Computed values

Formula & Symmetry & Functional & Lowest optical phonon frequency at Γ (imaginary shown as negative) [cm^-1] \\
\hline
B3NPAs & P3m1 & DFT-PBEsol & 145.6 \\
lutetium zinc thallium carbide LuZnTlC2 & P-4m2 & SevenNet-0 (machine-learned potential) & 33.52 \\
cesium lead tin chloride Cs2PbSnCl6 & P4/mmm & PET-OMat-S (machine-learned potential) & -70.88 \\
SiSn & Pmma & DFT-PBEsol & 37.68 \\